{"formula": "3-layer stack of InSe in AbbA BaaB AbbA stacking", "case": "anion positions in capital letters, lowest atomic plane first", "xc": "r²SCAN+rVV10", "lattice const. (fixed to the 1L value) [Å]": 4.005}
{"formula": "4 ML WSe2 film with an AbA-CaC-AbA-BcB stacking pattern", "case": "anion positions in capital letters, lowest atomic plane first", "xc": "r²SCAN+rVV10", "lattice const. (fixed to the 1L value) [Å]": 3.303, "electrostatic potential difference (vacuum above minus vacuum below) [mV]": -48.1, "P_2D (out of plane, positive upward) [pC/m]": -0.426}
{"formula": "a parallel bilayer of SnS2 sliding from AbC AbC to AbC BcA stacking", "case": "sites lettered from the bottom, anions in capitals", "xc": "DFT (LDA)", "remark": "not checked against measurements", "lattice const. (fixed to the 1L value) [Å]": 3.619, "sliding barrier (out of AbC AbC stacking) [meV per unit cell]": 31.00, "sliding barrier per area (out of AbC AbC stacking) [meV/Å²]": 2.733, "sliding barrier (out of AbC BcA stacking) [meV per unit cell]": 9.50, "peak interlayer shear stress (out of AbC AbC stacking) [MPa]": 565}
{"formula": "bilayer of WSSe (S-W-Se from the bottom) on MoSSe (S-Mo-Se from the bottom) sliding from AbA BcB to AbA CaC stacking", "case": "stacking notation starts at the bottom, capitals mark anions, common in-plane lattice imposed on the layers", "xc": "rev-vdW-DF2", "remark": "not checked against measurements", "a [Å]": 3.231, "change in the potential step ΔV = V(vacuum above) − V(vacuum below) [mV]": 117.2, "switchable P_2D (half the absolute change in vertical dipole per area) [pC/m]": 0.519}
{"formula": "parallel-aligned BN homobilayer undergoing in-plane interlayer translation from Ab Bc to Ab Ca registry", "case": "biaxial strain of +4%, stacking sequence read from the bottom up, capital letters denote anions", "xc": "r²SCAN+rVV10", "remark": "not checked against measurements", "lattice parameter fixed to that of the isolated monolayer at the same strain [Å]": 2.598, "change in the potential step ΔV = V(vacuum above) − V(vacuum below) [mV]": -283.2, "switchable P_2D (half the absolute change in vertical dipole per area) [pC/m]": 1.254, "interlayer binding energy [meV/Å^2]": 18.79, "sliding energy barrier [meV per unit cell]": 5.38, "barrier height per unit area along the sliding path [meV/Å^2]": 0.920}
{"formula": "bilayer of α-In2Se3 (fourfold side down) on α-In2Se3 (fourfold side up) sliding from AcBbA BaAcB to AcBbA CbBaC stacking", "case": "anion positions in capital letters, lowest atomic plane first", "xc": "DFT (LDA)", "remark": "not checked against measurements", "lattice const. (fixed to the 1L value) [Å]": 3.982, "peak interlayer shear stress (out of AcBbA CbBaC stacking) [MPa]": 439}
{"formula": "an antiparallel bilayer of HfS2 on GaS sliding from AbbA BaC to AbbA CbA stacking", "case": "sites lettered from the bottom, anions in capitals, strained to a common lattice", "xc": "DFT (LDA)", "remark": "not checked against measurements", "a [Å]": 3.547, "change in the potential step ΔV = V(vacuum above) − V(vacuum below) [mV]": -32.9, "switchable P_2D (half the absolute change in vertical dipole per area) [pC/m]": 0.146, "sliding barrier (out of AbbA CbA stacking) [meV per unit cell]": 25.49, "sliding barrier per area (out of AbbA CbA stacking) [meV/Å²]": 2.339, "sliding barrier (out of AbbA BaC stacking) [meV per unit cell]": 4.90}
{"formula": "bilayer WS2 (0° twist, sliding from AbA BcB to AbA CaC)", "case": "anion positions in capital letters, lowest atomic plane first", "xc": "rev-vdW-DF2", "remark": "not checked against measurements", "lattice const. (fixed to the 1L value) [Å]": 3.170, "change in the potential step ΔV = V(vacuum above) − V(vacuum below) [mV]": 122.4, "switchable P_2D (half the absolute change in vertical dipole per area) [pC/m]": 0.542, "C11 component of the monolayer's 2D stiffness tensor [N/m]": 150.3, "C12 component of the monolayer's 2D stiffness tensor [N/m]": 31.2}
{"formula": "a 5-layer stack of MoS2 in AbA CaC AbA BcB CbC stacking", "case": "sites lettered from the bottom, anions in capitals", "xc": "DFT (LDA)", "remark": "not checked against measurements", "lattice const. (fixed to the 1L value) [Å]": 3.120, "electrostatic potential difference (vacuum above minus vacuum below) [mV]": -82.3, "P_2D (out of plane, positive upward) [pC/m]": -0.729}
{"formula": "antiparallel BL PtSe2 in the AbC AcB → AbC BaC sliding transition", "case": "anion positions in capital letters, lowest atomic plane first", "xc": "DFT (LDA)", "remark": "not checked against measurements", "lattice const. (fixed to the 1L value) [Å]": 3.679, "change in the potential step ΔV = V(vacuum above) − V(vacuum below) [mV]": -219.3, "switchable P_2D (half the absolute change in vertical dipole per area) [pC/m]": 0.971, "sliding energy barrier [meV per unit cell]": 36.81, "barrier height per unit area along the sliding path [meV/Å^2]": 3.141, "maximum shear stress along the interlayer sliding path [MPa]": 756}
{"formula": "untwisted (0°) bilayer of HfS2 atop ZrS2 under in-plane interlayer translation from AbC AbC to AbC BcA", "case": "stacking notation starts at the bottom, capitals mark anions, common in-plane lattice imposed on the layers", "xc": "optB86b-vdW", "remark": "not checked against measurements", "a [Å]": 3.633, "change in the potential step ΔV = V(vacuum above) − V(vacuum below) [mV]": -18.5, "switchable P_2D (half the absolute change in vertical dipole per area) [pC/m]": 0.082}
{"formula": "bilayer of WSSe (S-W-Se from the bottom) on WSSe (Se-W-S from the bottom) sliding from AbA BaB to AbA CbC stacking", "case": "anion positions in capital letters, lowest atomic plane first", "xc": "r²SCAN+rVV10", "remark": "not checked against measurements", "lattice const. (fixed to the 1L value) [Å]": 3.237, "magnitude of the electrostatic potential step across a lone WSSe layer on this lattice [V]": 0.716, "areal interlayer binding energy with AbA BaB stacking order [meV/Å^2]": 21.71, "interlayer sliding barrier starting from the AbA BaB configuration [meV per unit cell]": 19.96, "E_barrier/area for interlayer sliding from AbA BaB [meV/Å^2]": 2.200, "energy barrier for sliding out of the AbA CbC configuration [meV per unit cell]": 7.26}
{"formula": "a stack of MoS2, WS2 and MoS2 (bottom to top) in AbA BaB AbA stacking", "case": "sites lettered from the bottom, anions in capitals, strained to a common lattice", "xc": "optB86b-vdW", "remark": "not checked against measurements", "a [Å]": 3.164, "interlayer binding energy per van der Waals gap [meV/Å^2]": 25.24, "electrostatic potential difference (vacuum above minus vacuum below) [mV]": 0.0, "P_2D (out of plane, positive upward) [pC/m]": 0.000}
{"formula": "a 4-layer stack of MoSe2 in AbA BcB CaC AbA stacking", "case": "sites lettered from the bottom, anions in capitals", "xc": "optB86b-vdW", "remark": "not checked against measurements", "lattice const. (fixed to the 1L value) [Å]": 3.291, "interlayer binding energy per van der Waals gap [meV/Å^2]": 24.98, "electrostatic potential difference (vacuum above minus vacuum below) [mV]": -157.3, "P_2D (out of plane, positive upward) [pC/m]": -1.393}
{"formula": "parallel bilayer of ZrS2 on H-MoTe2 sliding from AbA BcA to AbA CaB stacking", "case": "stacking notation starts at the bottom, capitals mark anions, common in-plane lattice imposed on the layers", "xc": "rev-vdW-DF2", "remark": "not checked against measurements", "a [Å]": 3.585}
{"formula": "Ga2S3 monolayer in the α-In2Se3 structural family", "case": "ε_xx = ε_yy = +1%, geometry optimized from a polar structure, bottom metal CN = 4, top metal CN = 6", "xc": "DFT (LDA)", "remark": "not checked against measurements", "a [Å]": 3.590, "vertical distance between the topmost and bottommost atoms [Å]": 5.84, "height of the middle anion above the metals' mean [Å]": 0.339, "P_2D (out of plane, positive upward) [pC/m]": -13.21, "vacuum-to-vacuum electrostatic potential step (top minus bottom) [V]": -1.492, "mean in-plane 2D stress (positive if tensile) [N/m]": 1.50}
{"formula": "antiparallel BL HfS2 in the AbC AcB → AbC BaC sliding transition", "case": "biaxial strain of -2%, stacking sequence read from the bottom up, capital letters denote anions", "xc": "optB86b-vdW", "remark": "not checked against measurements", "lattice parameter fixed to that of the isolated monolayer at the same strain [Å]": 3.540, "change in the potential step ΔV = V(vacuum above) − V(vacuum below) [mV]": -129.9, "switchable P_2D (half the absolute change in vertical dipole per area) [pC/m]": 0.575, "C11 component of the monolayer's 2D stiffness tensor [N/m]": 95.0, "C12 component of the monolayer's 2D stiffness tensor [N/m]": 19.9}
{"formula": "a stack of MoSe2, MoSe2 and WSe2 (bottom to top) in AbA BaB CbC stacking", "case": "sites lettered from the bottom, anions in capitals, strained to a common lattice", "xc": "DFT (LDA)", "remark": "not checked against measurements", "a [Å]": 3.247, "electrostatic potential difference (vacuum above minus vacuum below) [mV]": 112.4, "P_2D (out of plane, positive upward) [pC/m]": 0.995}
{"formula": "3-layer stack of GaS in AbbA BaaB AbbA stacking", "case": "anion positions in capital letters, lowest atomic plane first", "xc": "rev-vdW-DF2", "remark": "not checked against measurements", "lattice const. (fixed to the 1L value) [Å]": 3.600, "interlayer binding energy per van der Waals gap [meV/Å^2]": 15.75, "electrostatic potential difference (vacuum above minus vacuum below) [mV]": 0.0, "P_2D (out of plane, positive upward) [pC/m]": 0.000}
{"formula": "bilayer of α-In2Se3-type Ga2Se3 (fourfold side down) sliding from AbBcA BcCaB to AbBcA CaAbC stacking", "case": "anion positions in capital letters, lowest atomic plane first", "xc": "DFT (LDA)", "remark": "not checked against measurements", "lattice const. (fixed to the 1L value) [Å]": 3.736}
{"formula": "a parallel bilayer of PtS2 sliding from AbC AbC to AbC BcA stacking", "case": "sites lettered from the bottom, anions in capitals", "xc": "DFT (LDA)", "remark": "not checked against measurements", "lattice const. (fixed to the 1L value) [Å]": 3.519, "sliding barrier (out of AbC AbC stacking) [meV per unit cell]": 104.32, "sliding barrier per area (out of AbC AbC stacking) [meV/Å²]": 9.730, "sliding barrier (out of AbC BcA stacking) [meV per unit cell]": 5.21, "peak interlayer shear stress (out of AbC AbC stacking) [MPa]": 2427}
{"formula": "4-layer stack of H-MoTe2 in AbA BcB CaC AbA stacking", "case": "anion positions in capital letters, lowest atomic plane first", "xc": "r²SCAN+rVV10", "lattice const. (fixed to the 1L value) [Å]": 3.536}
{"formula": "antiparallel BL SnSe2 in the AbC AcB → AbC BaC sliding transition", "case": "biaxial strain of -2%, stacking sequence read from the bottom up, capital letters denote anions", "xc": "r²SCAN+rVV10", "remark": "not checked against measurements", "lattice parameter fixed to that of the isolated monolayer at the same strain [Å]": 3.739, "change in the potential step ΔV = V(vacuum above) − V(vacuum below) [mV]": -22.5, "switchable P_2D (half the absolute change in vertical dipole per area) [pC/m]": 0.100, "interlayer binding energy [meV/Å^2]": 16.47, "sliding energy barrier [meV per unit cell]": 16.85, "barrier height per unit area along the sliding path [meV/Å^2]": 1.392}
{"formula": "antiparallel BL ZrSe2 in the AbC AcB → AbC BaC sliding transition", "case": "biaxial strain of +4%, stacking sequence read from the bottom up, capital letters denote anions", "xc": "r²SCAN+rVV10", "remark": "not checked against measurements", "lattice parameter fixed to that of the isolated monolayer at the same strain [Å]": 3.943, "change in the potential step ΔV = V(vacuum above) − V(vacuum below) [mV]": -57.6, "switchable P_2D (half the absolute change in vertical dipole per area) [pC/m]": 0.255, "interlayer binding energy [meV/Å^2]": 15.09, "sliding energy barrier [meV per unit cell]": 14.18, "barrier height per unit area along the sliding path [meV/Å^2]": 1.053}